Formula; Space group; Case; Functional; Bulk modulus [GPa]
tetragonal BaAl₂HfO₆; No. 123; -; MACE-MPA-0+D3(BJ) (machine-learned potential); 186
trigonal Ga₅Al₅C₆N₂; No. 156; -; PET-OMat-S (machine-learned potential); 145
Ti3B2Si; P63/mmc; -; PET-OMAD-S (machine-learned potential); 146
cubic Ta₄N; No. 221; -; PBEsol; 257
trigonal InGaAlAs₃; No. 156; -; GFN1-xTB (tight binding); 60
TiMo2CrB4; Amm2; -; PET-OMat-S (machine-learned potential); 259
tetragonal Al₃PAs₂; No. 119; -; PET-MAD-S 1.6 (machine-learned potential); 71
monoclinic RuNi₃SiGe₃; No. 6; -; MACE-MPA-0 (machine-learned potential); 141
cubic Li₂TlPb; No. 225; using the Li₂CdPb cell parameters; PBE; 44
Heusler Co2MnGa; Fm-3m; -; r²SCAN; 192
rhombohedral LiGaSe₂ (lithium gallium selenide); No. 160; -; SevenNet-0 (machine-learned potential); 30
ZrSi5C5Sn; P3; -; PET-OMat-S (machine-learned potential); 156
orthorhombic Ba₃SrSn₂O₈; No. 38; -; rigid-ion Morse (force field); 102
monoclinic PbSi₁₁; No. 8; -; PET-MAD-S 1.6 (machine-learned potential); 78
tetragonal Ba₂SrZr₃O₉; No. 123; -; rigid-ion Morse (force field); 181
orthorhombic MnPtNi₆; No. 25; -; MACE-MPA-0 (machine-learned potential); 189